solid Al(C9H21Si2)3 (C9H21Si2 has SMILES C[Si](C)(C)C=C[CH-][Si](C)(C)C), molecular crystal, space group P-1, 2 formula units per primitive cell by r2SCAN+rVV10//rev-vdW-DF2 (remark: the same calculation in rev-vdW-DF2 missed its lab check on differences between like compounds) -> ΔE_sub (static, no vibrations) 162.1 kJ mol⁻¹, approximate solid-to-gas enthalpy change at 298 K (static energy change − 2RT) 157.2 kJ mol⁻¹
ZB GaN containing zirconium dopants on 12.5% of cation sites and compensating cation vacancies at a site fraction of 4.17%, zero external stress, random alloy modelled by one Ga40Zr6N48 SQS by r2SCAN+rVV10 -> average effective coordination number of Zr 3.9, d_mean(Zr), bond length 2.082 Å, average effective coordination number of Ga 4.0, d_mean(Ga), bond length 1.948 Å, average effective coordination number of N 3.7, d_mean(N), bond length 1.959 Å
T-phase (P4mm) PbTiO3 (001) layer between two grounded Pt (001) contacts, 17-cation-layer film, PbO termination, biaxial epitaxial strain of -2%, fcc-Pt strained to the film lattice, abrupt monodomain model by RPBE on r2SCAN+rVV10 geometries (remark: not checked against measurements) -> out-of-plane electric field in the film (negative when opposite to the polarization) -1.8 MV/cm
GeO2 on (001) germanium (model 2), O atom (bonded to 3 Ge at 1.85 to 1.95 Å; 1.9 Å from the defect's centre; 1.0 Å into the Ge from the interface) at a Ge dangling bond (backed by two O and one Ge) (charge +1; 0.2 Å into the amorphous GeO2 from the interface) in a stack by PBEsol ΔSCF on HSE06 geometries (remark: atoms' shifts narrowly missed their lab check; one small model of the interface; includes this model's interface dipole) -> ΔEB(O 1s) referenced to the average line position inside the a-GeO2 layer without the defect 0.21 eV, oxygen 1s chemical shift excluding final-state screening, referred to the average photoemission line inside the amorphous GeO2 film without the defect 1.34 eV, screening contribution to the O 1s binding-energy shift with respect to the average inside the a-GeO2 without the defect -1.13 eV
amorphous HfO2 with 6.7×10¹⁴ OH/cm², reaction O-H* + Hf(MeCp)2Me(OMe) → O-Hf(MeCp)2(OMe)* + CH4 (Hf(MeCp)2Me(OMe) = methoxo(methyl)bis(methylcyclopentadienyl)hafnium) at a full inhibitor layer of (dimethylamino)trimethylsilane (bound by SiMe3(NMe2) + H* → SiC3H9* + C2H7N; 2.5 per nm²), 1.19 nm² of surface per supercell by ωB97M-V//r2SCAN+rVV10 (remark: not checked against measurements; a spectator ligand has slipped on or left its metal; one patch of a glass that a learned potential made) -> ETS relative to the separated reactants 1.96 eV, activation barrier from the adsorbed state 2.98 eV, transition-state energy difference between the inhibited and uninhibited surfaces (inhibited − uninhibited, each at its best site) 2.45 eV
SiH3 adsorbate layer on Si-terminated PtSi(011), indexed with b < a < c, slab area 1.58 × 10⁻¹⁴ cm² per cell by r2SCAN+rVV10//rev-vdW-DF2 (remark: not checked against measurements) -> mean formation energy per adsorbate at 0.6 per nm², against SiH4(g) and H2(g) -1.05 eV, mean formation energy per adsorbate at 2.5 per nm², against SiH4(g) and H2(g) -1.07 eV, mean formation energy per adsorbate at 3.8 per nm², against SiH4(g) and H2(g) -1.05 eV, mean formation energy per adsorbate at 5.1 per nm², against SiH4(g) and H2(g) -1.03 eV, mean formation energy per adsorbate at 5.7 per nm², against SiH4(g) and H2(g) -0.94 eV, mean formation energy per adsorbate at 6.3 per nm², against SiH4(g) and H2(g) -0.84 eV
amorphous fluorinated silicon oxide (SiOF) with 7 at.% fluorine (simulation cell Si36F8O68), reaction Si-F + NH3 → Si-NH2 + HF of one molecule with one Si-F bond, for a single site chosen for its low-energy product, bond length 1.58 Å, the Si under attack bound to 1 F and 3 O and the departing F to 1 Si by PBE0-D3(BJ) on r2SCAN+rVV10 geometries (remark: not checked against measurements; the glass is a bond-switching model) -> initial-state energy (molecule next to the bond) referenced to the free gas and the bare glass -0.31 eV
CH3CCHC(CH3)O_ads → CH3CCHCCH3_ads + O_ads on aluminum-terminated theta-phase CuAl2(001) by harmonic transition-state theory on optB88-vdW//rev-vdW-DF2 (remark: the same calculation in rev-vdW-DF2 missed its lab check on barriers) -> log10 of the rate constant of the forward reaction in s⁻¹ at 200 °C 11.7, log10 of the rate constant of the forward reaction in s⁻¹ at 300 °C 12.0, log10 of the rate constant of the forward reaction in s⁻¹ at 400 °C 12.2, log10 of the reverse rate coefficient in s⁻¹ per surface site at 300 °C, for unit coverages of the reacting species -1.1
gas-phase reaction AlH2(CH3) → AlH(CH2) + H2 by ωB97M(2)//PBE0-D3(BJ) (remark: the same calculation in ωB97M-V missed its lab check on main-group barriers) -> activation enthalpy at 298 K (one step) 297.7 kJ mol⁻¹
tetragonal MgF2, Cl_i by hybrid DFT (HSE06) (remark: a lower state may be missing; the guest may have taken a host atom's site; a further charge may be stable; the carriers may be the host's own; a charge may not be stable; this method missed its lab check) -> maximum stable charge state 3 e
Si(111), with one H on each top Si atom, etch step (*Si)2SiF2 + HF(g) → (*Si)SiF3 + *SiH (HF breaking the Si-Si back bond; once the site has reacted with 1 HF), 1.15 nm² cell by transition-state theory on RPBE//r2SCAN+rVV10 (remark: r2SCAN+rVV10 missed its lab check on barriers) -> log10 of the reaction rate per free site (s⁻¹) from the gas at 1 Torr and 25 °C -19.6, log10 of the reaction rate per free site (s⁻¹) from the gas at 1 Torr and 250 °C -10.1, log10 of the reaction rate per free site (s⁻¹) from the gas at 1 Torr and 600 °C -5.0
Ge(110) surface with H termination, reaction AsH3(g) + H* → AsH2* + H2(g) (exchange with a surface group; the two bonds swap partners) at a surface Ge atom, slab model with a 1.36 nm² lateral cell by HSE06-D3(BJ)//r2SCAN+rVV10 (remark: not checked against measurements) -> reactant adsorption energy (negative if bound) -0.22 eV, energy of reaction between isolated reactants and isolated products -0.60 eV, reaction energy ΔE, separated reactants → adsorbed products (before desorption) -0.66 eV, E_des of the gaseous product 0.06 eV
SiCN cluster model Si(OH)3-N(CH3)2 in the intermediate state of its Si–N bond-breaking reaction with H3PO4 in water, 3 further explicit waters, etchant at 1 mol/L, associative path; at this point: adduct by B3LYP-D4/C-PCM -> Si–N distance to the leaving group 1.985 Å
alpha-As2Te3, Mg_As, 4i Wyckoff site, 6 Te neighbours, mean distance 2.88 Å, most favourable growth conditions, Δμ_Mg = -2.12 eV and Δμ_As = 0 eV relative to the elemental phases by r2SCAN+rVV10 with HSE06 band edges + a hydrogenic model with r2SCAN's band mass (remark: not checked against measurements) -> defect formation energy of the 0 charge state for EF at the valence band edge 0.75 eV
fluorine substituting for oxygen in amorphous indium gallium oxide with In:Ga = 1:1, in place of an O atom that had two Ga neighbors at 1.90 and 1.92 Å and one In neighbor at 2.24 Å by HSE06 (relaxed in HSE06) (remark: a learned potential made the glass; not checked against measurements; one site in one model; may include the glass's own relaxation) -> transition level ε(-1/+1) measured down from the CBM -0.65 eV
clean Ru(0001) surface, HfCl4 adsorbed on a full inhibitor layer of HCOOH (bound by HCOOH → CHO2* + ½ H2; 7.6 per nm²), 1.57 nm² surface unit cell, gas-phase pressure of 10 Pa by transition-state theory on r2SCAN+rVV10 (remark: not checked against measurements; with estimated vibrations) -> log10 of the equilibrium site occupancy (fraction of sites) by the intact molecule at 250 °C, neglecting reactions -2.9